At the r2SCAN meta-GGA level, Ti substituting for Hf (6-fold site) in Hf5Si4 in P41212 (1 in 20) shows an average DOS within approximately ±0.4 eV of the Fermi level of 0.482 states/eV per atom.